DFT results

Crystal  Functional  Distance to the nearest Ag atom (at its lowest site) [Å]  Height above the clean surface's outermost atom (at its lowest site) [Å]  Bader charge (at its lowest site) [e]  Magnitude of its Hirshfeld spin moment (at its lowest site) [μB]
tungsten adatom on silver (100)  r2SCAN+rVV10  2.76  1.81  0.28  4.08